First-principles data

* YbMnF6 [P-1]: r²SCAN+U electron effective mass for density of states calculations 16 m_0, effective density of states at the conduction band edge at 300 K 1.6e+21 cm^-3, CB1–CB2 separation within the CBM spin channel 0.63 eV, absolute energy difference between the majority- and minority-spin conduction band edges 2.93 eV, hole effective mass 2.8 m_0, valence band DOS mass 2.0 m_0
* TlAlS2 [C2/c]: r²SCAN+rVV10 electron effective mass for density of states calculations 1.0 m_0, effective density of states at the conduction band edge at 300 K 2.6e+19 cm^-3, CB1–CB2 separation 0.17 eV, hole effective mass 0.51 m_0, valence band DOS mass 0.60 m_0, 300 K effective density of valence-band states NV 1.2e+19 cm^-3
* K₃ReTeO₈ [R3m]: DFT (r2SCAN) electron effective mass for density of states calculations 29 m_0, effective density of states at the conduction band edge at 300 K 3.9e+21 cm^-3, CB1–CB2 separation 0.00 eV, hole effective mass 3.7 m_0, valence band DOS mass 5.5 m_0, 300 K effective density of valence-band states NV 3.2e+20 cm^-3
* Ba₃Cr₂SbO₉ [Ama2]: r²SCAN+U electron effective mass for density of states calculations 7.4 m_0, effective density of states at the conduction band edge at 300 K 5.1e+20 cm^-3, CB1–CB2 separation within the CBM spin channel 0.00 eV, absolute energy difference between the majority- and minority-spin conduction band edges 2.77 eV, hole effective mass 7.2 m_0, valence band DOS mass 6.5 m_0